According to r²SCAN with half a core hole, the O atom (of those within 4 Å) whose 1s level changes most at an O vacancy (charge 0) in amorphous indium-gallium oxide (1:1 In:Ga) (remark: such values missed their lab check; a learned potential made the glass; some sites may ionize in a larger cell; some sites aren't minima in HSE06; some sites include a lasting rearrangement of the glass) has an E_centroid (O K-edge XAS, 528–548 eV, 1 eV broadening, calibrated to expt. ZnO peak, avg. of the 3 sites bonded to 3 In + 1 Ga) of 538.37 eV, an E_centroid (O K-edge XAS, 528–548 eV, 1 eV broadening, calibrated to expt. ZnO peak, avg. of the 5 sites bonded to 1 In + 2 Ga) of 539.32 eV, a ΔE_onset at the O K absorption edge (same atom, with defect minus without), mean over 32 sites of -0.40 eV, a change in onset energy of an atom's O K-edge absorption on introducing the defect, lowest of 32 sites of -1.08 eV, a maximum signed shift among 32 sites of the O K-edge NEXAFS onset from that of the same atom in the defect-free cell of 0.47 eV and a 1σ dispersion of the change in onset position of the oxygen K absorption edge over 32 sites of 0.33 eV.
At the LAK with a full core hole on r²SCAN geometries level, the O atom (of those within 4 Å) whose 1s level changes most at an O vacancy (charge +2) in amorphous multicomponent oxide with In, Ga and Zn cations in a mole ratio of 10:1:1 (remark: such values missed their lab check; a learned potential made the glass; some sites aren't minima in HSE06; some sites include a lasting rearrangement of the glass) shows a mean O K-edge centroid energy for O bonded to 2 In, 1 Ga and 1 Zn (3 sites, 528–548 eV window, 1 eV broadening, calibrated against the experimental ZnO peak) of 538.26 eV, a centroid of the O K-edge X-ray absorption spectrum between 528 and 548 eV, broadened by 1 eV, aligned to the experimental peak of ZnO and averaged over the 6 sites where O is coordinated by 3 In of 538.42 eV, an E_centroid (O K-edge XAS, 528–548 eV, 1 eV broadening, calibrated to expt. ZnO peak, avg. of the 8 sites bonded to 3 In + 1 Zn) of 538.01 eV, a centroid of the O K-edge X-ray absorption spectrum between 528 and 548 eV, broadened by 1 eV, aligned to the experimental peak of ZnO and averaged over the 10 sites where O is coordinated by 4 In of 538.10 eV, a ΔE_onset at the O K absorption edge (same atom, with defect minus without), mean over 33 sites of -0.25 eV and a change in onset energy of an atom's O K-edge absorption on introducing the defect, lowest of 33 sites of -1.20 eV.